DFT results

PET-MAD-S 1.6+D3(BJ) (machine-learned potential) gives WMo3SSe7 in Cm a mean atomic volume of 20.4 Å³/atom.